[DFT-r2SCAN] tetragonal CuGaGeS4 in I-4, no. 82: G-modulus = 34 GPa, Young's modulus = 83 GPa
[DFT-r2SCAN] PbSb2O6-type O6Sb2Sr in P-31m, no. 162: G-modulus = 50 GPa, Young's modulus = 130 GPa
[DFT-r2SCAN] tetragonal OSeZn2 in I-42d, no. 122: G-modulus = 35 GPa, Young's modulus = 95 GPa
[DFT-r2SCAN] CaPbTe2 in R-3m: G-modulus = 25 GPa, Young's modulus = 61 GPa
[DFT-r2SCAN] In3Al5O12 in Ia-3d: G-modulus = 95 GPa, Young's modulus = 243 GPa
[r2SCAN+rVV10] monoclinic Ag2HgSe2 in C2/m, no. 12: G-modulus = 11 GPa, Young's modulus = 30 GPa
[r2SCAN+rVV10] La2Si3 in Imm2: G-modulus = 34 GPa, Young's modulus = 87 GPa
[DFT-r2SCAN] AlB2-type Si2U: G-modulus = 63 GPa, Young's modulus = 156 GPa
[DFT-r2SCAN] orthorhombic GaPr3Se2 in Immm, no. 71: G-modulus = 39 GPa, Young's modulus = 98 GPa
[DFT-r2SCAN] orthorhombic O5Sc2Ti in Amm2, no. 38: G-modulus = 71 GPa, Young's modulus = 188 GPa
[DFT-r2SCAN] Ba4RhO6 in I4/mmm: G-modulus = 45 GPa, Young's modulus = 117 GPa
[DFT-r2SCAN] orthorhombic NiPt2Ta in Pmmn, no. 59: G-modulus = 100 GPa, Young's modulus = 266 GPa